Simulation summary

Calculations on amorphous Si52La29Zr19 oxynitride with 35% N with r2SCAN+rVV10 (remark: a learned potential made the glass) yield a Cahill-Pohl minimum thermal conductivity at 300 K of 1.0 W/(m·K), a κ_min (Cahill-Pohl, high-T limit) of 1.2 W/(m·K), a longitudinal sound speed cL of 5.81 km s⁻¹ and a transverse speed of sound of 3.09 km s⁻¹.
Calculations on glassy LaAlTiNbOx (La:Al:Ti:Nb = 59:22:11:8) with r2SCAN+rVV10 (remark: a learned potential made the glass) yield a Cahill-Pohl minimum thermal conductivity at 300 K of 0.84 W/(m·K), a κ_min (Cahill-Pohl, high-T limit) of 0.93 W/(m·K), a longitudinal sound speed cL of 4.97 km s⁻¹ and a transverse speed of sound of 2.53 km s⁻¹.
Calculations on glassy Si₉H (ρ = 2.199 g/cm³) with r2SCAN+rVV10 (remark: a learned potential made the glass) yield a Cahill-Pohl minimum thermal conductivity at 300 K of 1.0 W/(m·K), a κ_min (Cahill-Pohl, high-T limit) of 1.2 W/(m·K), a longitudinal sound speed cL of 7.33 km s⁻¹ and a transverse speed of sound of 4.28 km s⁻¹.
With r2SCAN+rVV10, we obtain for glassy TiLaOx (Ti:La = 66:34) (remark: a learned potential made the glass) a Cahill-Pohl minimum thermal conductivity at 300 K of 0.99 W/(m·K), a κ_min (Cahill-Pohl, high-T limit) of 1.1 W/(m·K), a longitudinal sound speed cL of 5.61 km s⁻¹ and a transverse speed of sound of 2.82 km s⁻¹.
With r2SCAN+rVV10, we obtain for glassy In–Ge–Se (17 at.% In, 23 at.% Ge and 60 at.% Se) (remark: a learned potential made the glass; its conductivities tend to be high) a Cahill-Pohl minimum thermal conductivity at 300 K of 0.32 W/(m·K), a κ_min (Cahill-Pohl, high-T limit) of 0.33 W/(m·K), a longitudinal sound speed cL of 2.64 km s⁻¹ and a transverse speed of sound of 1.42 km s⁻¹.
Calculations on glassy ZnSnSiOx (Zn:Sn:Si = 53:30:17) with r2SCAN+rVV10 (remark: a learned potential made the glass) yield a Cahill-Pohl minimum thermal conductivity at 300 K of 0.99 W/(m·K), a κ_min (Cahill-Pohl, high-T limit) of 1.1 W/(m·K), a longitudinal sound speed cL of 5.18 km s⁻¹ and a transverse speed of sound of 2.71 km s⁻¹.
With r2SCAN+rVV10, we obtain for amorphous Si73Al27 oxynitride with 62% N (remark: a learned potential made the glass) a Cahill-Pohl minimum thermal conductivity at 300 K of 1.5 W/(m·K), a κ_min (Cahill-Pohl, high-T limit) of 2.0 W/(m·K), a longitudinal sound speed cL of 8.59 km s⁻¹ and a transverse speed of sound of 5.00 km s⁻¹.
Calculations on glassy Ge–Si–Se (36 at.% Ge, 14 at.% Si and 50 at.% Se) with r2SCAN+rVV10 (remark: a learned potential made the glass; its conductivities tend to be high) yield a Cahill-Pohl minimum thermal conductivity at 300 K of 0.37 W/(m·K), a κ_min (Cahill-Pohl, high-T limit) of 0.38 W/(m·K), a longitudinal sound speed cL of 2.87 km s⁻¹ and a transverse speed of sound of 1.61 km s⁻¹.
Calculations on glassy Al-Si-O-N (cation ratio Al:Si = 85:15, N/(N+O) = 0.5) with r2SCAN+rVV10 (remark: a learned potential made the glass) yield a Cahill-Pohl minimum thermal conductivity at 300 K of 1.5 W/(m·K), a κ_min (Cahill-Pohl, high-T limit) of 2.1 W/(m·K), a longitudinal sound speed cL of 8.49 km s⁻¹ and a transverse speed of sound of 4.91 km s⁻¹.
Calculations on glassy Ge–Se–S (49 at.% Ge, 14 at.% Se and 37 at.% S) with r2SCAN+rVV10 (remark: a learned potential made the glass; its conductivities tend to be high) yield a Cahill-Pohl minimum thermal conductivity at 300 K of 0.43 W/(m·K), a κ_min (Cahill-Pohl, high-T limit) of 0.45 W/(m·K), a longitudinal sound speed cL of 3.20 km s⁻¹ and a transverse speed of sound of 1.80 km s⁻¹.
With r2SCAN+rVV10, we obtain for glassy Ge–Te–S (35 at.% Ge, 30 at.% Te and 35 at.% S) (remark: a learned potential made the glass; its conductivities tend to be high) a Cahill-Pohl minimum thermal conductivity at 300 K of 0.30 W/(m·K), a κ_min (Cahill-Pohl, high-T limit) of 0.31 W/(m·K), a longitudinal sound speed cL of 2.51 km s⁻¹ and a transverse speed of sound of 1.40 km s⁻¹.
With r2SCAN+rVV10, we obtain for glassy SiB (ρ = 2.318 g/cm³) (remark: a learned potential made the glass) a Cahill-Pohl minimum thermal conductivity at 300 K of 1.4 W/(m·K), a κ_min (Cahill-Pohl, high-T limit) of 1.9 W/(m·K), a longitudinal sound speed cL of 8.89 km s⁻¹ and a transverse speed of sound of 5.26 km s⁻¹.
With r2SCAN+rVV10, we obtain for glassy (In₀.₈Ga₀.₂)₂O₃ (remark: a learned potential made the glass) a Cahill-Pohl minimum thermal conductivity at 300 K of 0.89 W/(m·K), a κ_min (Cahill-Pohl, high-T limit) of 0.99 W/(m·K), a longitudinal sound speed cL of 4.89 km s⁻¹ and a transverse speed of sound of 2.46 km s⁻¹.
With r2SCAN+rVV10, we obtain for glassy As–Te–Se (37 at.% As, 29 at.% Te and 34 at.% Se) (remark: a learned potential made the glass; its conductivities tend to be high) a Cahill-Pohl minimum thermal conductivity at 300 K of 0.25 W/(m·K), a κ_min (Cahill-Pohl, high-T limit) of 0.25 W/(m·K), a longitudinal sound speed cL of 2.18 km s⁻¹ and a transverse speed of sound of 1.15 km s⁻¹.
With r2SCAN+rVV10, we obtain for amorphous Si56La36Al8 oxide (remark: a learned potential made the glass) a Cahill-Pohl minimum thermal conductivity at 300 K of 0.91 W/(m·K), a κ_min (Cahill-Pohl, high-T limit) of 1.0 W/(m·K), a longitudinal sound speed cL of 5.07 km s⁻¹ and a transverse speed of sound of 2.76 km s⁻¹.
Calculations on amorphous In46Ga27Zn27 oxide with r2SCAN+rVV10 (remark: a learned potential made the glass) yield a Cahill-Pohl minimum thermal conductivity at 300 K of 0.94 W/(m·K), a κ_min (Cahill-Pohl, high-T limit) of 1.1 W/(m·K), a longitudinal sound speed cL of 5.13 km s⁻¹ and a transverse speed of sound of 2.58 km s⁻¹.
With r2SCAN+rVV10, we obtain for amorphous Si68Ca25Zr7 oxynitride with 5% N (remark: a learned potential made the glass) a Cahill-Pohl minimum thermal conductivity at 300 K of 1.0 W/(m·K), a κ_min (Cahill-Pohl, high-T limit) of 1.1 W/(m·K), a longitudinal sound speed cL of 5.55 km s⁻¹ and a transverse speed of sound of 3.13 km s⁻¹.
With r2SCAN+rVV10, we obtain for glassy TaNbAlOx (Ta:Nb:Al = 68:18:14) (remark: a learned potential made the glass) a Cahill-Pohl minimum thermal conductivity at 300 K of 0.82 W/(m·K), a κ_min (Cahill-Pohl, high-T limit) of 0.89 W/(m·K), a longitudinal sound speed cL of 4.25 km s⁻¹ and a transverse speed of sound of 2.43 km s⁻¹.
With r2SCAN+rVV10, we obtain for glassy tantalum titanium oxide (Ti/(Ta+Ti) = 0.18) (remark: a learned potential made the glass) a Cahill-Pohl minimum thermal conductivity at 300 K of 0.76 W/(m·K), a κ_min (Cahill-Pohl, high-T limit) of 0.82 W/(m·K), a longitudinal sound speed cL of 3.96 km s⁻¹ and a transverse speed of sound of 2.24 km s⁻¹.
With r2SCAN+rVV10, we obtain for amorphous Al55Si45 oxynitride with 6% N (remark: a learned potential made the glass) a Cahill-Pohl minimum thermal conductivity at 300 K of 1.2 W/(m·K), a κ_min (Cahill-Pohl, high-T limit) of 1.5 W/(m·K), a longitudinal sound speed cL of 6.94 km s⁻¹ and a transverse speed of sound of 3.89 km s⁻¹.
With r2SCAN+rVV10, we obtain for amorphous Al50Si50 oxynitride with 7% N (remark: a learned potential made the glass) a Cahill-Pohl minimum thermal conductivity at 300 K of 1.3 W/(m·K), a κ_min (Cahill-Pohl, high-T limit) of 1.6 W/(m·K), a longitudinal sound speed cL of 7.13 km s⁻¹ and a transverse speed of sound of 4.06 km s⁻¹.
With r2SCAN+rVV10, we obtain for glassy Ge–Te–S (33 at.% Ge, 49 at.% Te and 18 at.% S) (remark: a learned potential made the glass; its conductivities tend to be high) a Cahill-Pohl minimum thermal conductivity at 300 K of 0.27 W/(m·K), a κ_min (Cahill-Pohl, high-T limit) of 0.28 W/(m·K), a longitudinal sound speed cL of 2.39 km s⁻¹ and a transverse speed of sound of 1.31 km s⁻¹.
Calculations on amorphous H42C23N18Si17 at 2.080 g/cm³ with r2SCAN+rVV10 (remark: a learned potential made the glass) yield a Cahill-Pohl minimum thermal conductivity at 300 K of 1.7 W/(m·K), a κ_min (Cahill-Pohl, high-T limit) of 2.4 W/(m·K), a longitudinal sound speed cL of 8.15 km s⁻¹ and a transverse speed of sound of 4.64 km s⁻¹.
Calculations on glassy Si-Sr-O-N (cation ratio Si:Sr = 95:5, N/(N+O) = 0.48) with r2SCAN+rVV10 (remark: a learned potential made the glass) yield a Cahill-Pohl minimum thermal conductivity at 300 K of 1.3 W/(m·K), a κ_min (Cahill-Pohl, high-T limit) of 1.8 W/(m·K), a longitudinal sound speed cL of 7.92 km s⁻¹ and a transverse speed of sound of 4.58 km s⁻¹.